DFT results

## Mg2SeS (P-4m2), -1% uniaxial strain along [100]
r2SCAN meta-GGA results
energy relative to the unstrained cell: 0.436 meV/atom
uniaxial stress, positive in tension: -0.562 GPa

## Sr2LuBiO6 (strontium lutetium bismuth oxide) (C2/m, No. 12), under biaxial strain of -1.6% in the (010) plane
r2SCAN meta-GGA results
energy relative to the unstrained cell: 7.391 meV/atom
mean in-plane stress, positive in tension: -4.809 GPa